{"formula": "tetragonal BePbSb₂", "sg": "I-42d, No. 122", "case": "+2% (100) biaxial strain", "xc": "r²SCAN", "c lattice constant [angstrom]": 12.64, "density ρ [g/cc]": 6.372, "average nearest-neighbor distance [angstrom]": 2.597, "distance from antimony to the closest atom in its first coordination shell [angstrom]": 2.484, "maximum first-shell Sb–neighbour separation r_max [angstrom]": 2.487, "ε⊥ (normal to the (100) plane) [%]": -1.886}
{"formula": "tetragonal H", "sg": "I4/mmm, No. 139", "xc": "HSE06+D3", "minimum optical phonon frequency ω_min at the Γ point (imaginary modes negative) [1/cm]": 204.9}